Simulation summary

reaction MoHCp(CO)3* → MoH(cyclo[CCHCHCHCH])(CO)3* + H* on Mo(110) precovered with 1.7 (Cp) per nm², simulation cell of 1.75 nm² in the surface plane
functional: RPBE//rev-vdW-DF2
remark: the barrier may be too high, as the path starts above the reactants' lowest state
energy of the transition state relative to the gas-phase reactant: -0.74 eV

the reaction Rh(CH2CHCHCH2)(Cp)* → Rh(CH2CHCHCH2)* + (Cp)* on Rh(111) precovered with 10.2 O per nm², 1.57 nm² cell
functional: r2SCAN+rVV10//rev-vdW-DF2
remark: the same calculation in rev-vdW-DF2 missed its lab check on clean surfaces' barriers; the saddle has no imaginary mode on a rigid slab; the slab's lower magnetic state isn't used
energy of the transition state relative to the gas-phase reactant: -2.19 eV
energy of the transition state less that on the clean surface, both relative to the gas: 1.10 eV

the reaction AlH(CH3)2* → AlH(CH3)* + CH3* on Al-terminated θ-CuAl2(001) precovered with 9.6 Cl per nm², 1.46 nm² cell
functional: rev-vdW-DF2
remark: this method missed its lab check on clean surfaces' barriers; the layer has a lower arrangement that the search missed; the barrier may be too high, as the path starts above the reactants' lowest state; the surface itself rearranges; the layer rearranges into a higher form than its reference, and a lower one may exist; may include a further rebuilding of the surface; any barrier to entering the layer is left out
energy of the transition state relative to the gas-phase reactant: -0.20 eV

surface reaction IrH(CO)4_ads → Ir(CO)4_ads + H_ads on Ir(111) with 5.8 × 10¹⁴ cm⁻² of preadsorbed CO, simulation cell of 1.03 nm² in the surface plane
functional: RPBE//rev-vdW-DF2
remark: the layer rearranges into a higher form than its reference, and a lower one may exist; only an estimate, as no saddle converged
energy of the transition state relative to the gas-phase reactant: 0.29 eV

the reaction CH3CH2I* → C2H5* + I* on Ru(0001) precovered with 1.3 dmpd per nm², 1.59 nm² cell, dmpd: 2,4-dimethylpentadienyl
functional: optB88-vdW//rev-vdW-DF2
remark: the same calculation in rev-vdW-DF2 missed its lab check on clean surfaces' barriers; any barrier to entering the layer is left out; further bonds break past the saddle
energy of the transition state relative to the gas-phase reactant: -1.11 eV

reaction Ru(chd)(CO)3* → Ru(chd)(CO)2* + CO* on Al-terminated RuAl(100) precovered with 1.9 CH3CH(CH2)CH3 per nm², 1.61 nm² cell, chd: 1,3-cyclohexadiene
functional: rev-vdW-DF2
remark: this method missed its lab check on clean surfaces' barriers; any barrier to entering the layer is left out; DFT didn't follow the whole path
energy of the transition state relative to the gas-phase reactant: -1.10 eV